DFT results

When Au3Al2RhS6 (C2/m, #12) is calculated with evGW@r2SCAN, the calculated band gap E_g is 2.72 eV. When KIn2 (Imma, #74) is calculated with SOGGA, the formation energy is -0.11 eV atom⁻¹. When Nb2Pd (I4/mcm) (on the lattice of Nb2Ni) is calculated with PBEsol, the DOS within ~0.2 eV of E_F is 1.008 states/eV per atom. We ran HSE06 on Ag2CdGeS2Te2 (Fmm2, #42) and found that its V/N is 27.6 Å^3/atom. When LaPtSn (P-6m2, #187) ((11-20) in-plane biaxial strain of -1.2%) is calculated with rMS-RPBEl, the DOS within ~0.2 eV of E_F is 0.494 states/eV per atom, the average Fermi velocity is 4.515 10⁵ m/s, the elastic strain energy is 1.733 meV per atom and the mean in-plane stress σ_∥ (positive = tensile) is -0.947 GPa. We ran PET-OMAD-S (machine-learned potential) on Sc2TeS2 (Cc, #9) and found that its polycrystalline shear wave velocity is 3.002 km/s and its elastic Debye temperature θ_D is 349.8 K. We ran PBEsol on AuCuIn2Se4 (I-4, #82) and found that its C44 is 19.89 GPa, its Poisson's ratio (Voigt–Reuss–Hill average) is 0.378, its polycrystalline P-wave velocity is 3.573 km/s, its polycrystalline shear wave velocity is 1.583 km/s and its elastic Debye temperature θ_D is 180.6 K. We ran PBEsol on NiAu2CuSn2 (Immm) (at 4 GPa) (remark: without LO-TO splitting) and found that its highest phonon wavenumber at q = 0 (without LO–TO splitting) is 206 cm⁻¹.